Crystal, Method, Remark, "lg(k′/s⁻¹) at 200 °C and 100 Pa coreactant partial pressure, pseudo-first-order", "lg(k′/s⁻¹) at 300 °C and 100 Pa coreactant partial pressure, pseudo-first-order", "lg(k′/s⁻¹) at 400 °C and 100 Pa coreactant partial pressure, pseudo-first-order"
gas-phase reaction WOF4 + NH3 → WOF3(NH2) + HF, transition-state theory on CCSD(T)//PBE0-D3(BJ), not checked against measurements; the barrier from the reactants' complex may be much higher, -5.4, -4.0, -2.9
gas-phase reaction TiI4 + H2 → TiHI3 + HI, transition-state theory on PBE0-D3(BJ), not checked against measurements; the saddle lies below the separated products, -12.4, -9.3, -7.2
gas-phase reaction Pt(MeCp)Me3 + HF → PtMe3F + MeCpH, transition-state theory on CCSD(T)//PBE0-D3(BJ), not checked against measurements; the saddle lies below the separated products; the barrier from the reactants' complex may be much higher, -6.1, -4.6, -3.5
gas-phase reaction VCp2 + NH3 → VCp(NH2) + CpH, transition-state theory on ωB97M(2)//PBE0-D3(BJ), not checked against measurements; the saddle lies below the separated products; the barrier from the reactants' complex may be much higher, -15.1, -11.8, -9.4